## CsBa2Ni2H11 (No. 139)
r2SCAN + SOC results
spin splitting ΔEVB: 0.00 meV
linear-in-k valence-band spin-splitting parameter: 0.00 eV Å
spin splitting ΔCB: 0.00 meV
spin-splitting coefficient α for conduction electrons: 0.00 eV Å

## C14H13PS (No. 4)
r2SCAN + SOC results
spin splitting ΔEVB: 18 meV
spin splitting ΔCB: 0.00 meV

## Na4CaH6 (No. 63)
r2SCAN + SOC results
spin splitting ΔEVB: 0.00 meV
linear-in-k valence-band spin-splitting parameter: 0.00 eV Å
spin splitting ΔCB: 0.00 meV
spin-splitting coefficient α for conduction electrons: 0.00 eV Å

## Zn3Ga2Se6 (R3)
r2SCAN + SOC results
spin splitting ΔEVB: 13 meV
linear-in-k valence-band spin-splitting parameter: 0.23 eV Å
spin splitting ΔCB: 0.00 meV

## Y4O4S3 (Amm2)
r2SCAN + SOC results
spin splitting ΔEVB: 0.00 meV
spin splitting ΔCB: 0.00 meV

## C15H13NO3 (No. 2)
r2SCAN + SOC results
spin splitting ΔEVB: 0.00 meV
linear-in-k valence-band spin-splitting parameter: 0.00 eV Å
spin splitting ΔCB: 0.00 meV
spin-splitting coefficient α for conduction electrons: 0.00 eV Å

## In2GaI3 (No. 71)
r2SCAN + SOC results
spin splitting ΔEVB: 0.00 meV
linear-in-k valence-band spin-splitting parameter: 0.00 eV Å
spin splitting ΔCB: 0.00 meV
spin-splitting coefficient α for conduction electrons: 0.00 eV Å

## C28H28N2O4 (No. 2)
r2SCAN + SOC results
spin splitting ΔEVB: 0.00 meV
linear-in-k valence-band spin-splitting parameter: 0.00 eV Å
spin splitting ΔCB: 0.00 meV
spin-splitting coefficient α for conduction electrons: 0.00 eV Å

## Li3Mg5PbSb3 (No. 160)
r2SCAN + SOC results
spin splitting ΔEVB: 0.00 meV
spin splitting ΔCB: 0.00 meV

## CaMgF4 (No. 15)
r2SCAN + SOC results
spin splitting ΔEVB: 0.00 meV
linear-in-k valence-band spin-splitting parameter: 0.00 eV Å
spin splitting ΔCB: 0.00 meV
spin-splitting coefficient α for conduction electrons: 0.00 eV Å

## Ag2CuBr2Cl (No. 36)
r2SCAN + SOC results
spin splitting ΔEVB: 8 meV
spin splitting ΔCB: 0.00 meV
spin-splitting coefficient α for conduction electrons: 0.06 eV Å

## C10H10O4 (No. 2)
r2SCAN + SOC results
spin splitting ΔEVB: 0.00 meV
linear-in-k valence-band spin-splitting parameter: 0.00 eV Å
spin splitting ΔCB: 0.00 meV
spin-splitting coefficient α for conduction electrons: 0.00 eV Å

## Be3AlH9 (No. 9)
r2SCAN + SOC results
spin splitting ΔEVB: 0.00 meV
spin splitting ΔCB: 0.00 meV

## C11H8N2 (No. 9)
r2SCAN + SOC results
spin splitting ΔEVB: 0.00 meV
spin splitting ΔCB: 0.00 meV

## BaAgTaS4 (No. 11)
r2SCAN + SOC results
spin splitting ΔEVB: 0.00 meV
linear-in-k valence-band spin-splitting parameter: 0.00 eV Å
spin splitting ΔCB: 0.00 meV
spin-splitting coefficient α for conduction electrons: 0.00 eV Å

## CsTlSe4 (Cm)
r2SCAN + SOC results
spin splitting ΔEVB: 150 meV
spin splitting ΔCB: 110 meV